Calculated properties

[DFT (PBEsol)] rhombohedral CuYOS (11-20) (#160), 9.5-Å-thick slab: theoretical band gap = 1.6 eV
[rVV10] graphite (C) (#194), neutral lattice vacancy (V_C) (site 2 of 2), +3% biaxial strain in the (0001) plane, 48-atom supercell (remark: doubtful: the moment doesn't fit the electron count, so bands are partly filled on this k-mesh): net spin moment of the cell = 2.135 μB, largest spin moment on one atom = 0.218 μB
[DFT (LDA)] trigonal ordered Hf0.5Ti0.5S2 (#164), Bi incorporated on the S sublattice (Bi_S) (next to 3 Ti), site fraction 1/16: theoretical gap between filled and empty levels = 0.000 eV
[DFT (PBE)] cubic Fe3AlH (#221): density of states within about 0.4 eV of the Fermi level = 0.726 states/eV per atom, spin polarisation near the Fermi level = -66.76 %, largest spin moment on one atom = 2.087 μB
[DFT (r2SCAN)] MgGe3O4, sheet (remark: doubtful): electron affinity = 3.1 eV
[PBEsol+D3(BJ)] orthorhombic GaTeCl (#58), freestanding sheet, 2L: theoretical smallest direct gap = 2.258 eV
[WC] Co3Al2Fe (P-3m1): magnetic moment = 0.8 μB/atom
[hybrid DFT (HSE06)] zinc-blende InSb (F-43m): theoretical band gap = 0.0 eV [expt.: band gap = 0.17 eV (ZnS type, 298 K)]